Simulation summary

A manganese-on-tantalum substitution in cubic double perovskite strontium aluminum tantalate (on 1 of 4 sublattice sites) was studied in DFT (r2SCAN) (remark: doubtful: the moment doesn't fit the electron count, so bands are partly filled on this k-mesh), where its net spin magnetisation per cell equals 3.334 Bohr magnetons and its maximum site-projected spin moment equals 2.767 Bohr magnetons.

Y6LaSbO12 (space group R-3, No. 148) was studied in SevenNet-0 (machine-learned potential), where its ΔHf equals -3.19 eV/atom.

Within DFT (r2SCAN), VIr5 (space group Cmmm, No. 65) is found to have a lattice parameter a of 3.821 Å, a b-axis lattice constant of 11.43 Å, a unit-cell parameter c of 3.833 Å, a crystal density of 20.07 g cm⁻³, an average nearest-neighbour interatomic distance of 2.663 Å and a minimum atomic pair distance r_min of 2.653 Å.

Within DFT (r2SCAN), Y2Ag2MgGa2 (space group C2/m, No. 12) is found to have a mean Ga–neighbor distance (5 nearest neighbors) of 2.692 Å and a mean Mg–neighbor distance (5 nearest neighbors) of 2.853 Å.

Within PET-OMat-S (machine-learned potential), S substituting for P (site 5 of 6) in Ga4P3As (space group Pm) (1 in 12) is found to have a substitution energy E_sub of 0.02 eV.

Within r2SCAN+rVV10, a tungsten-on-aluminum substitution (11-fold site) in Pt2Al3 (space group P-3m1, No. 164) (on 1 of 27 sublattice sites) is found to have a density of electronic states g(E) within roughly 0.4 eV on either side of the Fermi level of 0.216 states/eV per atom.

Within PET-OMat-S (machine-learned potential), the (11-20) surface of YNi2CuGa4 (space group R-3m) (4.1 Å film) is found to have a surface energy γ of 1.11 J/m2.

CoAsP (space group P21/c, No. 14) was studied in WC, where its mh* (harmonic average over directions) equals 0.468 m_e.

Within vdW-DF-cx, FeGeOSe (space group Pca21) (remark: not the ground state; doubtful: it includes the strain energy of another functional's geometry) is found to have a ΔHf of -0.57 eV/atom.

Within DFT (r2SCAN), a vanadium-on-zirconium substitution in scheelite zirconium germanate (on 1 of 8 sublattice sites) is found to have a lattice parameter a of 4.853 Å, a unit-cell parameter c of 10.50 Å, a doped-site bond distance d_avg, averaged over the 8 nearest neighbours of 2.118 Å and a volume change per atom of -1.641 %.

Within SevenNet-0 (machine-learned potential), Cd2HgZn2S5 (space group Cm, No. 8) is found to have a ΔHf of -0.59 eV/atom.

Cu3Pd3Au6In4 (space group Fmmm, No. 69) was studied in DFT (r2SCAN), where its crystal density equals 13.36 g cm⁻³, its average nearest-neighbour interatomic distance equals 2.785 Å, its lattice parameter a equals 7.755 Å, its b-axis lattice constant equals 8.399 Å, its unit-cell parameter c equals 16.41 Å and its mean Pd–neighbor distance (12 nearest neighbors) equals 2.862 Å.

A 2D slab of HfTi2VSe8 (space group P2/m, No. 10) (1-layer slab) was studied in HISS, where its calculated band gap equals 0.00 eV.

Within SOGGA, Sc2Pd12BiSb (space group I4/mmm, No. 139) is found to have a calculated band gap of 0.00 eV.

The (100) face of La2Y2Ge2O (space group I4/mmm, No. 139) (film 11.3 angstroms in thickness) was studied in DFT (PBEsol), where its work function Φ equals 2.94 eV.

Within DFT (r2SCAN), the (110) face of ZrNiBi (space group F-43m, No. 216) (film 11.0 angstroms in thickness) is found to have a surface energy γ of 0.88 J/m2.